tetragonal scandium nickel borocarbide (ScNi2B2C) (space group I4/mmm, No. 139); LDA; DOS within ~0.2 eV of E_F 0.533 states/eV per atom
trigonal Ti6Ta2Mo(11-20) slab (space group P-3, No. 147), d_slab = 11.8 Å; r2SCAN; DOS within ~0.2 eV of E_F 1.206 states/eV per atom